First-principles data

Formula	Symmetry	Case	Theory	Remark	Result
gaseous Ti(OH)3	-	name: trihydroxotitanium	ωB97X-D3(BJ)	-	Ti-O distance (center to ligand) 1.811 Å; O-Ti-O angle 120 degrees
an O vacancy with added 2 H near the interface of orthorhombic Hf0.5Zr0.5O2(100) on amorphous SiO2	-	0.3 Å into the orthorhombic Hf0.5Zr0.5O2 from interface 1	HISS	one site in one model; a metastable level in HSE06; the same calculation in HSE06 missed its lab check	transition level above valence band of orthorhombic Hf0.5Zr0.5O2 (0/-1) 5.97 eV; transition level above valence band of orthorhombic Hf0.5Zr0.5O2 (-1/-2) 5.61 eV
a-Al2O3 slab with 7.2 surface OH per nm²	-	reaction O-[C4H12NSi]* + WF6 → O-WF5* + [C4H12NSi]F at a full inhibitor layer of bis(dimethylamino)dimethylsilane (bound by SiMe2(NMe2)2 + H* → SiC4H12N* + C2H7N; 1.8 per nm²), less one molecule per cell,, surface cell area 1.11 nm²	r2SCAN+rVV10	an unconfirmed saddle; one patch of a glass that a learned potential made; other bonds change too; the slab has a lower form	Bader charge of the reacting O atom at the transition state -1.30 e; Bader charge of the reacting Si atom at the transition state 3.10 e; Bader charge of the reacting W atom at the transition state 3.40 e; Bader charge of the reacting F atom at the transition state -0.80 e
gaseous GaCl(NMe2)2⁺	-	doublet, cation of: chlorobis(dimethylamido)gallium	ωB97X-D3(BJ)	-	Ga-Cl distance 2.090 Å; shortest Ga-N distance (center to ligand) 1.769 Å; longest Ga-N distance (center to ligand) 1.970 Å; smallest Cl-Ga-N angle 108 degrees; largest Cl-Ga-N angle 134 degrees; N-Ga-N angle 118 degrees
adsorbate-free Ir(111)	-	reaction Et* + H* → C2H6 (ligand's removal by adsorbed hydrogen; following C2H6 → Et* + H*), 1.02 nm² supercell	RPBE//r2SCAN+rVV10	not checked against measurements	reaction energy (to the separated products) -0.57 eV; reaction energy (to the adsorbed products, before desorption) -0.30 eV; desorption energy of the gaseous product -0.27 eV
Si-terminated C40 VSi2(10-11) with a flat, clean surface	-	cut with its top layer 0.60 Å above the next (Si) layer, primitive surface cell	PBEsol + Boltzmann transport	the same calculation in r2SCAN missed its lab check on pure metals	diffuseness 1 - p of electron scattering (share of drift momentum lost, 0 if specular) 0.517; added resistivity times thickness per surface of a thick film (averaged over current directions) 17.29 μΩ cm nm; added resistivity times thickness per surface of a thick film (current along [1-210]) 16.52 μΩ cm nm; added resistivity times thickness per surface of a thick film (current along [10-1-2]) 18.05 μΩ cm nm; diffuseness 1 - p of electron scattering (share of drift momentum lost, 0 if specular) (before relaxation) 0.544; added resistivity times thickness per surface of a thick film (if it were fully diffuse) 33.45 μΩ cm nm
the gas-phase dissociative electron attachment e⁻ + Ir(MeCp)(CO)2 → Ir(CO)2⁻ + MeCp	-	-	r2SCAN-D4//ωB97X-D3(BJ)	not checked against measurements	thermochemical threshold energy at 0 K 1.78 eV
Si (silicon)	-	Ru_Si defect, neutral charge state, defect density 1×10²⁰ cm⁻³	PBEsol (partly with r2SCAN force constants) + T-matrix and Boltzmann transport	the same calculation in r2SCAN missed its lab check; from a small supercell, whose images affect the defect strongly	mean phonon-defect scattering rate from the force-constant change alone (1 THz) 0.035 ns⁻¹; mean phonon-defect scattering rate from the force-constant change alone (1.5 THz) 0.19 ns⁻¹; mean phonon-defect scattering rate from the force-constant change alone (2 THz) 0.71 ns⁻¹; mean phonon-defect scattering rate from the force-constant change alone (3 THz) 37 ns⁻¹; mean phonon-defect scattering rate from the force-constant change alone (4 THz) 88 ns⁻¹; mean phonon-defect scattering rate from the force-constant change alone (6 THz) 71 ns⁻¹
bare Ru(0001)	-	O atom (bonded to C, and to Ru of the surface; one of 3 alike) of intact adsorbed tricarbonyl(2,3-dimethylbutadiene)ruthenium, coverage 0.99 per nm²	r2SCAN+rVV10	at best metastable, as a reacted form is lower	bond length O-C 1.25 Å; bond length O-Ru (to the surface) 2.13 Å; height above the adsorbate-free surface's top heavy atom 2.1 Å
CdTe	F-43m	30° Shockley partial, Burgers vector 1/6⟨112⟩, line along ⟨110⟩, glide plane (111), core structure: shuffle set, without the glide set's core column, dipole array with cores 21 Å apart	r²SCAN	not checked against measurements; the cell has little or no gap, so it may not be converged	shortest Cd-Te bond (at the Te core) 2.75 Å; longest Cd-Te bond (at the Te core) 2.95 Å
In-Zn-O in the amorphous phase (In:Zn at. ratio 2:1)	-	In atom (bonded to 5 O; to 6 O without the defect; 2.36 Å from the defect) at an O vacancy holding one H (charge -1; as H on metal; the missing O was bonded to 3 In; nearest metals In at 1.5 Å, In at 2.1 Å, In at 2.4 Å, Zn at 2.4 Å and In at 3.6 Å)	LAK on r2SCAN geometries	such values missed their lab check, which had only other elements; a learned potential made the glass; it may ionize in a larger cell; metals trap two of the electrons, and in HSE06 such forms are almost never as stable as charge +1; includes a lasting rearrangement of the glass	quadrupole coupling C_Q of ¹¹⁵In -371 MHz
wurtzite GaN	P63mc	vacancy of N next to interstitial H, charge +1, spin 1/2, about Cs symmetry, nucleus: Ga with 3 N at 1.91 to 1.95 Å, with the most spin, mean of 2 alike	DD-PBE0 on HSE06 geometries	this charge is never the stable one	quadrupole coupling eQVzz/h of ⁶⁹Ga 51.5 MHz; net spin on the atom (in its Voronoi cell) 0.216 electrons
gaseous SiMe2(OH)2⁺	-	doublet, cation of: dihydroxydimethylsilane	ωB97X-D3(BJ)	-	Hirshfeld charge on the Si atom 0.63 e; least positive Hirshfeld charge on one methyl ligand 0.11 e; most positive Hirshfeld charge on one methyl ligand 0.32 e; Hirshfeld charge on each hydroxo ligand -0.04 e; Hirshfeld spin population on the Si atom 0.14; lowest Hirshfeld spin population on one methyl ligand 0.10
baddeleyite-type hafnium oxide	-	Si_i defect	HSE	-	distance from the Si atom to its nearest neighbour, O (charge +4) 1.70 Å; distance from the Si atom to its nearest neighbour, O (charge +2) 1.67 Å; distance from the Si atom to its nearest neighbour, O (charge 0) 1.79 Å
ZnInGaO4 (indium gallium zinc oxide)	R3m, no. 160	Au_In defect, ordered approximant, net defect charge +2 e, 1×10²⁶ defects/m³, e-ph scattering omitted	HSE06 (partly with r2SCAN force constants) + T-matrix and Boltzmann transport	the same calculation in r2SCAN missed its lab check on dopants that give free carriers; the defect's scattering is probably a little low; the change in the bonds probably reaches beyond the atoms calculated; the real, disordered material conducts heat much less well	lattice thermal conductivity at 300 K (perpendicular to c) 23.3 W/(m K); lattice thermal conductivity at 300 K (along c) 17.1 W/(m K)
4H-silicon carbide	-	Na_i defect	r2SCAN with HSE06 band edges	a lower state may be missing	highest stable charge 1 e; lowest stable charge 0.00 e
hydroxyl-terminated monoclinic-phase ZrO2(-111) carrying 4.5 bridging OH groups per nm²	-	etch step *Zr + *OH + HF(g) + NH3(g) → *Zr-F + H2O(g) + NH3(g) (HF turning OH into H2O, with NH3 as the proton's relay), 1.33 nm² supercell	r2SCAN+rVV10	-	zero-point correction to the co-adsorption energy of both molecules before reaction 0.20 eV; zero-point correction to the reaction energy (from the separated reactants to the separated products) -0.01 eV
a free-standing (110) film of 4 cation layers cut from rutile (P42/mnm) GeO2	-	2×1 cell, with 2 H2O taken up on each face per 36 Å² cell	LDA on r2SCAN+rVV10 geometries	not checked against measurements; sensitive to the arrangement of H	magnitude of the difference between its faces' vacuum levels 0.00 eV
gaseous Al(EtCp)Me2	-	name: (ethylcyclopentadienyl)dimethylaluminium	B2GP-PLYP-D3(BJ)//ωB97X-D3(BJ)	not checked against measurements; the ion is at best metastable	adiabatic electron affinity (the anion is rearranged) 0.00 eV; anion vertical detachment energy (the anion is rearranged) 1.06 eV
wurtzite-structure GaN containing 12.5 at.% beryllium and 12.5 at.% silicon relative to total cations	-	unstressed single-domain crystal, disorder represented by a single Ga36Be6Si6N48 quasirandom cell	r2SCAN+rVV10	not checked against measurements	elastic constant C11 380 GPa; elastic constant C12 133 GPa; elastic constant C13 96 GPa; elastic constant C33 399 GPa; elastic constant C44 105 GPa
gas-phase reaction Ga(dmap)3 → Ga(dmap)2 + dmap	-	dmap: 1-dimethylamino-2-propoxo	ωB97M-V//PBE0-D3(BJ)	not checked against measurements	bond dissociation enthalpy at 298 K 404.5 kJ/mol; Gibbs energy of reaction at 298 K and 1 bar 337 kJ/mol; Gibbs energy of reaction at 500 K and 1 bar 289 kJ/mol; Gibbs energy of reaction at 700 K and 1 bar 241 kJ/mol
amorphous Ga-Zn oxide (Ga:Zn = 5:1)	-	O atom (bonded to 3 Ga and 1 Zn at 1.88 to 2.16 Å), defect-free, quenched sample 1	LAK on r2SCAN geometries	such values missed their lab check; a learned potential made the glass	quadrupole coupling C_Q of ¹⁷O 2.60 MHz
reaction Ta(CH3NCH2)(N(CH3)2)4* → Ta(N(CH3)2)4* + CH3NCH2* on Al-terminated Al3Ta(110)	-	-	rev-vdW-DF2	this method puts whole depositions too far uphill	reaction energy (each species adsorbed separately) -0.94 eV
beta-Si3N4	P63/m	O migration by the vacancy mechanism, path: the lowest for long-range travel along one line, on N's site, paired with a vacancy of N, charge +2	r²SCAN	a rival form or path lies close; the pair may not be bound; it may have changed its form; not checked against measurements	migration barrier at a hydrostatic volume change of -1.5% 4.918 eV; migration barrier at -1% strain under uniaxial stress along [100] in the most favourable orientation 4.860 eV